{"formula": "Ti2V3C4", "sg": "#12", "xc": "DFT (r2SCAN)", "CIELAB chroma C*_ab": 5, "CIE L*": 76, "b* component in CIE L*a*b* color space": 4, "lowest of the three principal plasma energies [eV]": 3.22, "intermediate principal plasma energy normalized to the largest": 0.89, "solar absorptance α_s (flat surface) [%]": 47}
{"formula": "Ag2ZnSiSe3S", "sg": "Cm", "case": "temperature: 300", "xc": "DFT (PBEsol)", "κ_L along the c axis at 300 K from the phonon BTE with PBEsol [W/(m K)]": 0.59}